Computed values

Crystal & System & Functional & Remark & Result \\
\hline
amorphous mixed oxide of indium, gallium and zinc in the atomic proportions 2:1:2 & In atom (neighbours O at 2.10, 2.12, 2.17, 2.19 and 2.25 Å; nearest metal In at 3.24 Å; 2.22 Å from the defect) at an O vacancy (charge +1; the missing O was bonded to 2 In, 1 Ga and 1 Zn; nearest metals Zn at 1.9 Å, In at 2.2 Å, Ga at 2.4 Å, In at 2.6 Å and Zn at 3.1 Å) & HSE06 on r²SCAN geometries & a learned potential made the glass; it may ionize in a larger cell; this form is never the stable one in HSE06 & net s spin on the atom (in its PAW sphere) 0.022 electrons; net p spin on the atom (in its PAW sphere) 0.008 electrons; net d spin on the atom (in its PAW sphere) 0.005 electrons \\
amorphous mixed oxide of indium, gallium and zinc in the atomic proportions 3:1:2 & O atom (neighbours Zn at 2.00 Å (which has 4 O), Zn at 2.05 Å (4 O), In at 2.11 Å (5 O), In at 2.20 Å (5 O); 2.52 Å from the defect) at interstitial H (charge 0; as H on metal; nearest metals Zn at 1.9 Å, In at 2.1 Å, In at 2.4 Å, Zn at 2.8 Å and In at 3.3 Å) & LAK on r²SCAN geometries & a learned potential made the glass; the structure isn't a minimum in HSE06; this form is never the stable one in HSE06 & net s spin on the atom (in its PAW sphere) 0.003 electrons; net p spin on the atom (in its PAW sphere) 0.096 electrons \\
amorphous In-Zn oxide (In:Zn = 1:5) & Zn atom (neighbours O at 1.89, 2.00, 2.01 and 2.02 Å; nearest metal Zn at 2.82 Å; 2.85 Å from the defect) at interstitial H (charge 0; as H on metal; nearest metals Zn at 1.7 Å, Zn at 1.7 Å, Zn at 2.5 Å, Zn at 2.9 Å and Zn at 3.0 Å) & r²SCAN & a learned potential made the glass; the structure isn't a minimum in HSE06; this form is never the stable one in HSE06 & net s spin on the atom (in its PAW sphere) -0.002 electrons; net p spin on the atom (in its PAW sphere) -0.002 electrons; net d spin on the atom (in its PAW sphere) 0.003 electrons \\
gallium zinc oxide (amorphous, 2 Ga per 1 Zn) & Ga atom (neighbours O at 1.82, 1.83 and 1.87 Å; H at 1.71 Å; nearest metal Ga at 2.82 Å; 1.68 Å from the defect) at an O vacancy holding one H (charge 0; as H on metal; the missing O was bonded to 3 Ga; nearest metals Ga at 1.7 Å, Ga at 1.9 Å, Ga at 2.2 Å, Zn at 3.1 Å and Ga at 3.1 Å) & r²SCAN & a learned potential made the glass; this form is never the stable one in HSE06 & net s spin on the atom (in its PAW sphere) 0.004 electrons; net p spin on the atom (in its PAW sphere) 0.014 electrons; net d spin on the atom (in its PAW sphere) 0.017 electrons \\
amorphous mixed oxide of indium, gallium and zinc in the atomic proportions 5:1:6 & O atom (neighbours Zn at 1.99 Å (which has 4 O), In at 2.22 Å (6 O), In at 2.22 Å (3 O), In at 2.27 Å (5 O); 3.18 Å from the defect) at an O vacancy (charge +1; the missing O was bonded to 1 In and 3 Zn; nearest metals In at 2.0 Å, Zn at 2.4 Å, Zn at 2.5 Å, Zn at 2.7 Å and Zn at 3.7 Å) & r²SCAN & a learned potential made the glass; this form is never the stable one in HSE06 & net s spin on the atom (in its PAW sphere) 0.004 electrons; net p spin on the atom (in its PAW sphere) 0.054 electrons \\
indium zinc oxide (amorphous, 1 In per 2 Zn) & Zn atom (neighbours O at 1.96, 2.00, 2.02 and 2.06 Å; H at 1.80 Å; nearest metal In at 3.01 Å; 1.8 Å from the defect) at interstitial H (charge 0; as H on metal; nearest metals Zn at 1.7 Å, Zn at 1.8 Å, Zn at 2.9 Å, In at 3.1 Å and Zn at 3.2 Å) & HSE06 on r²SCAN geometries & a learned potential made the glass; this form is never the stable one in HSE06 & net s spin on the atom (in its PAW sphere) -0.009 electrons; net p spin on the atom (in its PAW sphere) 0.002 electrons; net d spin on the atom (in its PAW sphere) 0.049 electrons \\
amorphous InGaZnO₄ generated with a cooling rate of 270 K/ps & H atom (neighbours Ga at 1.71 Å (which has 3 O), Zn at 1.76 Å (3 O); nearest O at 2.60 and 2.73 Å) at an O vacancy holding one H (charge 0; as H on metal; the missing O was bonded to 1 In, 1 Ga and 2 Zn; nearest metals Ga at 1.8 Å, Zn at 2.1 Å, In at 2.4 Å, Zn at 2.6 Å and Ga at 2.6 Å) & HSE06 on r²SCAN geometries & a learned potential made the glass; this form is never the stable one in HSE06 & net s spin on the atom (in its PAW sphere) 0.006 electrons \\
indium zinc oxide (amorphous, 2 In per 1 Zn) & O atom (neighbours Zn at 2.10 Å (which has 4 O), In at 2.10 Å (5 O), In at 2.15 Å (5 O); 3.13 Å from the defect) at an O vacancy (charge +1; the missing O was bonded to 4 In; nearest metals In at 1.7 Å, In at 2.4 Å, In at 2.5 Å, In at 2.8 Å and Zn at 3.6 Å) & r²SCAN & a learned potential made the glass; it may ionize in a larger cell; this form is never the stable one in HSE06 & net s spin on the atom (in its PAW sphere) 0.006 electrons; net p spin on the atom (in its PAW sphere) 0.062 electrons \\
amorphous Ga2O3 & Ga atom (neighbours O at 1.83, 1.85 and 1.94 Å; nearest metal Ga at 3.06 Å; 1.91 Å from the defect) with the most spin in its sphere at an O vacancy (charge +1; the missing O was bonded to 3 Ga; nearest metals Ga at 1.9 Å, Ga at 2.2 Å, Ga at 2.6 Å, Ga at 2.7 Å and Ga at 2.9 Å) & LAK on r²SCAN geometries & a learned potential made the glass; this form is never the stable one in HSE06 & net s spin on the atom (in its PAW sphere) 0.154 electrons; net p spin on the atom (in its PAW sphere) 0.111 electrons; net d spin on the atom (in its PAW sphere) 0.000 electrons \\
amorphous In-Ga oxide (In:Ga = 1:5) & O atom (neighbours Ga at 1.85 Å (which has 4 O), Ga at 2.16 Å (5 O), In at 2.18 Å (4 O), Ga at 2.33 Å (6 O); 2.43 Å from the defect) at an O vacancy holding one H (charge 0; as H on metal; the missing O was bonded to 3 Ga; nearest metals Ga at 1.8 Å, Ga at 2.1 Å, Ga at 2.3 Å, Ga at 3.2 Å and Ga at 3.3 Å) & HSE06 on r²SCAN geometries & a learned potential made the glass; it may ionize in a larger cell; this form is never the stable one in HSE06 & net s spin on the atom (in its PAW sphere) 0.008 electrons; net p spin on the atom (in its PAW sphere) 0.072 electrons \\
indium zinc oxide (amorphous, 1 In per 1 Zn) & In atom (neighbours O at 2.14, 2.17, 2.19, 2.21, 2.22 and 2.35 Å; nearest metal Zn at 2.91 Å; 4.28 Å from the defect) at interstitial H (charge 0; as H on metal; nearest metals Zn at 1.7 Å, In at 2.1 Å, In at 2.4 Å, In at 3.0 Å and In at 3.3 Å) & HSE06 on r²SCAN geometries & a learned potential made the glass; the structure isn't a minimum in HSE06; this form is never the stable one in HSE06 & net s spin on the atom (in its PAW sphere) -0.002 electrons; net p spin on the atom (in its PAW sphere) 0.001 electrons; net d spin on the atom (in its PAW sphere) 0.001 electrons \\
amorphous mixed oxide of indium, gallium and zinc in the atomic proportions 1:4:1 & O atom (neighbours Ga at 1.92 Å (which has 5 O), Ga at 1.95 Å (3 O), In at 2.19 Å (5 O); 2.67 Å from the defect) at an O vacancy (charge +1; the missing O was bonded to 3 Ga; nearest metals Ga at 1.8 Å, Ga at 2.4 Å, Ga at 2.8 Å, Ga at 2.9 Å and Ga at 3.1 Å) & LAK on r²SCAN geometries & a learned potential made the glass; this form is never the stable one in HSE06 & net s spin on the atom (in its PAW sphere) 0.006 electrons; net p spin on the atom (in its PAW sphere) 0.056 electrons \\
amorphous Ga-Zn oxide (Ga:Zn = 5:1) & Ga atom (neighbours O at 1.86, 1.87 and 1.87 Å; nearest metal Ga at 2.94 Å; 1.53 Å from the defect) with the most spin in its sphere at an O vacancy (charge +1; the missing O was bonded to 2 Ga and 1 Zn; nearest metals Ga at 1.5 Å, Zn at 2.3 Å, Ga at 2.4 Å, Ga at 3.0 Å and Zn at 3.5 Å) & HSE06 on r²SCAN geometries & a learned potential made the glass; this form is never the stable one in HSE06 & net s spin on the atom (in its PAW sphere) 0.148 electrons; net p spin on the atom (in its PAW sphere) 0.139 electrons; net d spin on the atom (in its PAW sphere) 0.004 electrons \\
amorphous In-Zn oxide (In:Zn = 1:3) & In atom (neighbours O at 2.04, 2.04, 2.11 and 2.22 Å; nearest metal Zn at 2.96 Å; 2.32 Å from the defect) at an O vacancy (charge +1; the missing O was bonded to 2 In and 1 Zn; nearest metals Zn at 1.8 Å, In at 2.2 Å, In at 2.3 Å, Zn at 3.2 Å and Zn at 3.3 Å) & r²SCAN & a learned potential made the glass; it may ionize in a larger cell; this form is never the stable one in HSE06 & net s spin on the atom (in its PAW sphere) 0.005 electrons; net p spin on the atom (in its PAW sphere) 0.005 electrons; net d spin on the atom (in its PAW sphere) 0.004 electrons \\
amorphous mixed oxide of indium, gallium and zinc in the atomic proportions 1:3:2 & In atom (neighbours O at 2.06, 2.07, 2.07, 2.24 and 2.36 Å; nearest metal Ga at 3.05 Å; 3.46 Å from the defect) at an O vacancy (charge +1; the missing O was bonded to 1 In, 1 Ga and 1 Zn; nearest metals Ga at 1.7 Å, Zn at 2.0 Å, In at 2.5 Å, Ga at 3.1 Å and In at 3.5 Å) & r²SCAN & a learned potential made the glass; this form is never the stable one in HSE06 & net s spin on the atom (in its PAW sphere) -0.001 electrons; net p spin on the atom (in its PAW sphere) -0.002 electrons; net d spin on the atom (in its PAW sphere) 0.000 electrons \\
indium gallium oxide (amorphous, 1 In per 2 Ga) & O atom (neighbours Ga at 2.07 Å (which has 5 O), In at 2.19 Å (5 O), In at 2.24 Å (6 O), In at 2.57 Å (6 O); 1.59 Å from the defect) at an O vacancy (charge +1; the missing O was bonded to 1 In and 2 Ga; nearest metals Ga at 1.7 Å, In at 1.9 Å, Ga at 2.3 Å, In at 2.7 Å and Ga at 3.5 Å) & r²SCAN & a learned potential made the glass; this form is never the stable one in HSE06 & net s spin on the atom (in its PAW sphere) 0.012 electrons; net p spin on the atom (in its PAW sphere) 0.065 electrons \\
gallium zinc oxide (amorphous, 1 Ga per 2 Zn) & O atom (neighbours Ga at 1.86 Å (which has 4 O), Zn at 1.96 Å (4 O), Zn at 1.97 Å (4 O), Zn at 2.49 Å (5 O); 2.42 Å from the defect) at an O vacancy (charge +1; the missing O was bonded to 2 Ga and 1 Zn; nearest metals Zn at 1.8 Å, Ga at 1.9 Å, Ga at 2.3 Å, Zn at 2.8 Å and Ga at 3.4 Å) & HSE06 on r²SCAN geometries & a learned potential made the glass; it may ionize in a larger cell; this form is never the stable one in HSE06 & net s spin on the atom (in its PAW sphere) 0.012 electrons; net p spin on the atom (in its PAW sphere) 0.084 electrons \\
amorphous In-Zn oxide (In:Zn = 5:1) & O atom (neighbours In at 2.13 Å (which has 4 O), In at 2.13 Å (5 O), In at 2.30 Å (4 O), In at 2.45 Å (6 O); 2.48 Å from the defect) at an O vacancy (charge +1; the missing O was bonded to 3 In and 1 Zn; nearest metals In at 1.7 Å, Zn at 2.4 Å, In at 2.7 Å, In at 2.9 Å and In at 2.9 Å) & HSE06 on r²SCAN geometries & a learned potential made the glass; it may ionize in a larger cell; this form is never the stable one in HSE06 & net s spin on the atom (in its PAW sphere) 0.013 electrons; net p spin on the atom (in its PAW sphere) 0.048 electrons \\
gallium zinc oxide (amorphous, 1 Ga per 5 Zn) & Zn atom (neighbours O at 1.92, 1.95 and 1.96 Å; nearest metal Zn at 2.53 Å; 2.19 Å from the defect) with the most spin in its sphere at an O vacancy (charge +1; the missing O was bonded to 5 Zn; nearest metals Zn at 2.2 Å, Zn at 2.2 Å, Zn at 2.3 Å, Zn at 2.4 Å and Zn at 2.7 Å) & r²SCAN & a learned potential made the glass; it may ionize in a larger cell; this form is never the stable one in HSE06 & net s spin on the atom (in its PAW sphere) 0.049 electrons; net p spin on the atom (in its PAW sphere) 0.044 electrons; net d spin on the atom (in its PAW sphere) 0.009 electrons \\
amorphous mixed oxide of indium, gallium and zinc in the atomic proportions 2:3:1 & Ga atom (neighbours O at 1.80, 1.85, 1.90 and 1.92 Å; nearest metal Ga at 2.65 Å; 1.84 Å from the defect) at an O vacancy (charge +1; the missing O was bonded to 2 Ga and 1 Zn; nearest metals Ga at 1.8 Å, Zn at 2.1 Å, Ga at 2.2 Å, Zn at 2.8 Å and Ga at 3.2 Å) & LAK on r²SCAN geometries & a learned potential made the glass; it may ionize in a larger cell; this form is never the stable one in HSE06 & net s spin on the atom (in its PAW sphere) 0.003 electrons; net p spin on the atom (in its PAW sphere) 0.001 electrons; net d spin on the atom (in its PAW sphere) 0.003 electrons \\
amorphous mixed oxide of indium, gallium and zinc in the atomic proportions 1:1:2 & H atom (neighbours Ga at 1.66 Å (which has 3 O), Zn at 1.83 Å (3 O), In at 2.20 Å (5 O); nearest O at 2.65 and 2.66 Å) at an O vacancy holding one H (charge 0; as H on metal; the missing O was bonded to 1 In, 1 Ga and 2 Zn; nearest metals Zn at 1.9 Å, Ga at 2.0 Å, In at 2.1 Å, Zn at 2.3 Å and Zn at 3.4 Å) & r²SCAN & a learned potential made the glass; it may ionize in a larger cell; this form is never the stable one in HSE06 & net s spin on the atom (in its PAW sphere) 0.002 electrons \\
amorphous In-Ga-Zn oxide (In:Ga:Zn = 1:2:1) & O atom (neighbours Ga at 1.88 Å (which has 4 O), Ga at 1.92 Å (5 O), Zn at 2.21 Å (5 O), In at 2.31 Å (5 O); 2.72 Å from the defect) at an O vacancy holding two H (charge +1; as H2; the missing O was bonded to 2 In, 1 Ga and 1 Zn; nearest metals Zn at 2.3 Å, In at 2.3 Å, In at 2.5 Å, Ga at 2.5 Å and In at 3.3 Å) & HSE06 on r²SCAN geometries & a learned potential made the glass; this form is never the stable one in HSE06 & net s spin on the atom (in its PAW sphere) 0.007 electrons; net p spin on the atom (in its PAW sphere) 0.043 electrons \\
amorphous mixed oxide of indium, gallium and zinc in the atomic proportions 1:3:6 & O atom (neighbours Zn at 1.88 Å (which has 3 O), Zn at 1.89 Å (4 O), In at 2.04 Å (5 O); 2.84 Å from the defect) at an O vacancy (charge +1; the missing O was bonded to 4 Zn; nearest metals Zn at 1.8 Å, Zn at 2.1 Å, Zn at 2.7 Å, Zn at 2.8 Å and Ga at 3.5 Å) & HSE06 on r²SCAN geometries & a learned potential made the glass; this form is never the stable one in HSE06 & net s spin on the atom (in its PAW sphere) 0.005 electrons; net p spin on the atom (in its PAW sphere) 0.030 electrons \\
gallium zinc oxide (amorphous, 1 Ga per 1 Zn) & Zn atom (neighbours O at 1.98, 2.01, 2.08 and 2.14 Å; nearest metal Ga at 2.91 Å; 2.14 Å from the defect) at an O vacancy (charge +1; the missing O was bonded to 2 Ga and 1 Zn; nearest metals Ga at 1.8 Å, Zn at 2.1 Å, Ga at 2.6 Å, Zn at 3.2 Å and Ga at 3.5 Å) & HSE06 on r²SCAN geometries & a learned potential made the glass; this form is never the stable one in HSE06 & net s spin on the atom (in its PAW sphere) 0.013 electrons; net p spin on the atom (in its PAW sphere) 0.015 electrons; net d spin on the atom (in its PAW sphere) 0.008 electrons \\